Calculated properties

formula  symmetry  case  method  remark  result
thermal ALD of nickel on a Ni(111) surface from Ni(tmeda)Cl₂ (tmeda = N,N,N',N'-tetramethylethylenediamine) followed by CH₃CH(CH₃)OH  -  doses: 10 Pa for 2 s then 100 Pa for 10 s, with 5 s purges, tmeda: tetramethylethylenediamine  a mean-field microkinetic model on r²SCAN+rVV10//rev-vdW-DF2 (worse than guessing on published processes)  this model missed its lab check; the model has no sink for the precursor's carbon, so any that stays limits growth; the precursor may be bound too weakly, as this method favours another spin; no growth of Ni, with solid C favoured; that may be false, as this functional puts deposition too far uphill  net Ni growth per cycle (100 °C) 0.00 atoms/nm²
amorphous In-Ga-Zn-O (In:Ga:Zn = 2:3:1)  -  O atom (bonded to 2 In and 2 Ga at 2.01 to 2.39 Å), undefected host, quenched structure no. 8  r²SCAN with semicore states  such values missed their lab check; a learned potential made the glass; the sign means little, as η is near 1  quadrupole coupling C_Q of ¹⁷O 2.12 MHz
Al  Fm-3m  Mo on Al's site  PBEsol on r²SCAN geometries  not checked against measurements  solution energy (against bulk Mo) -0.70 eV
GaN(0001), with three Cl for every four top Ga atoms  -  etch step *GaCl + *N + HF(g) + HF(g) → *GaCl-F + *N-H + HF(g), where F is shared with Ga and Ga (HF splitting its H-F bond over GaCl and N, with a second HF as the proton's relay), at a site where one N atom starts bonded to Ga at 1.93, Ga at 1.94, Ga at 1.95, Ga at 1.98 Å, 1.05 nm² cell  r²SCAN+rVV10  other bonds change too; the polar slab has an unscreened field  zero-point correction to the co-adsorption energy of both molecules before reaction 0.08 eV